{"formula": "NiAs-type scandium monotelluride", "sg": "P6₃/mmc", "xc": "r2SCAN+rVV10", "absorptive part ε2 of the interband dielectric function averaged from 800 to 2500 nm": 19}
{"formula": "Ni₃Cu intermetallic", "sg": "P6₃/mmc", "xc": "r²SCAN", "absorptive part ε2 of the interband dielectric function averaged from 800 to 2500 nm": 48}
{"formula": "ScPtGa₅ intermetallic", "sg": "P4/mmm", "xc": "r²SCAN", "absorptive part ε2 of the interband dielectric function averaged from 800 to 2500 nm": 28}
{"formula": "Mg₃Ag₄ intermetallic", "sg": "I4/mmm", "xc": "r²SCAN", "absorptive part ε2 of the interband dielectric function averaged from 800 to 2500 nm": 22}